Simulation summary

According to LDA, the (010) surface of GeSi2N4 (space group P21/m) (4.4 Å film) has a surface energy of 2.98 J/m².